Simulation summary

Calculations on Sn(NMe2)4 adsorbed on fluorinated monoclinic HfO2(-111), with 18.3 F per nm² (associative (non-dissociative) adsorption at 0.76 nm⁻²) with r²SCAN+rVV10 (remark: the surface is metastable, as it has a lower form; a bond of the surface opens) yield a shortest interfacial N-Hf bond, adsorbate N to substrate Hf of 2.26 angstrom, a largest change in tin-nitrogen bond length on adsorption of 0.106 angstrom, a largest change in carbon-nitrogen bond length on adsorption of 0.040 angstrom and a largest change in carbon-hydrogen bond length on adsorption of -0.016 angstrom. Calculations on N(CH3)2* on Si-terminated HfSi(210) (cell axes b < c < a) with rev-vdW-DF2 yield a nearest-neighbour N_ads–Hf_surf distance of 2.06 angstrom, a longest carbon-hydrogen bond length in the adsorbate of 1.11 angstrom and a longest carbon-nitrogen bond length in the adsorbate of 1.46 angstrom.